DFT results

formula  space group  functional  remark  enthalpy of mixing ΔH_mix from the I4̄2m end members Li₂PbGeSe₄ and Li₂PbGeS₄ [meV atom⁻¹]
Li₂PbGeSeS₃  Cm, monoclinic  M06-SX  doubtful: it includes the strain energy of another functional's geometry  2.847